First-principles data

## K2FeSO4F3(100) surface (Pbcn), terminated by K over F
r2SCAN+U results
filled surface-state position with respect to the VB maximum: 0.11 eV
azimuthally averaged tensile surface stress: 0.1 N/m